Task: estimate the optB88-vdW//rev-vdW-DF2 result for the conversion of adsorbed 1,3-cyclohexadiene into cyclo[CH2CHCHCHCHCH]* and H* on Mo(110) precovered with 1.7 C6H6/nm² (1.75 nm² cell, chd: 1,3-cyclohexadiene) (remark: the same calculation in rev-vdW-DF2 missed its lab check on clean surfaces' barriers; any barrier to entering the layer is left out).
Answer: energy of the transition state relative to the gas-phase reactant -2.12 eV

Q: What does optB88-vdW//rev-vdW-DF2 give for the dissociation of adsorbed RuOF4 into adsorbed RuOF3 and F on Si-precovered Ru(0001) (11.8 Si atoms per nm²) (supercell area of 1.02 nm²) (remark: the same calculation in rev-vdW-DF2 missed its lab check on clean surfaces' barriers; the layer has a lower arrangement that the search missed; the surface itself rearranges; further bonds break past the saddle)?
A: The energy of the transition state relative to the gas-phase reactant is -6.95 eV and the energy of the transition state less that on the clean surface, both relative to the gas is -2.50 eV.

Task: estimate the rev-vdW-DF2 result for the reaction HCOOH* → CHOH* + O* on Ir(111) precovered with 3.1 acac per nm² (1.61 nm² cell, acac: acetylacetonate) (remark: this method missed its lab check on clean surfaces' barriers; the layer has a lower arrangement that the search missed; counts from the reactant's rearranged layer; the top may be too high, as its layer is in a higher form than the reactant's; the search may have missed a lower arrangement of the layer).
Answer: energy of the transition state relative to the gas-phase reactant 1.09 eV

Task: estimate the RPBE//rev-vdW-DF2 result for the decomposition of *Rh(CH2CHCH2)3 to *Rh(CH2CHCH2)2 and *CH2CHCH2 on CO-modified Rh(111) (CO coverage 7.6 nm⁻²) (supercell area of 1.57 nm²) (remark: the path may rise further; any barrier to entering the layer is left out; only an estimate, as no saddle converged).
Answer: energy of the transition state relative to the gas-phase reactant 0.62 eV